{"compound": "amorphous InGaZnO4", "system": "O atom (bonded to 1 In and 2 Ga at 1.86 to 2.15 Å), defect-free, quenched sample 3", "method": "r2SCAN", "remark": "such values missed their lab check; a learned potential made the glass; the sign means little, as η is near 1", "C_Q(¹⁷O) [MHz]": -4.12, "EFG tensor asymmetry": 0.93}